| formula | system | theory | remark | principal ¹³C hyperfine value (smallest in size) [MHz] | principal ¹³C hyperfine value (middle in size) [MHz] | principal ¹³C hyperfine value (largest in size) [MHz] | core-polarization part of the isotropic ¹³C hyperfine coupling [MHz] |
|---|---|---|---|---|---|---|---|
| 3C-silicon carbide | oxygen at the carbon position (O(C)), 3C polytype, charge +1, spin 1/2, about Td symmetry, nucleus: C with 4 Si at 1.88 to 1.89 Å, 4.66 Å from the atom with the most spin, mean of 12 alike | HSE06 | the cell is far too small for this state | 19.1 | 19.1 | 19.2 | 0.54 |
| cubic diamond (carbon) | magnesium substitutional (Mg(C)), charge 0, spin 1, about C3v symmetry, nucleus: C with 4 C at 1.48 to 1.56 Å, 1.48 Å from the atom with the most spin, mean of 3 alike | HSE06 | - | -6.29 | -8.83 | -9.34 | 0.36 |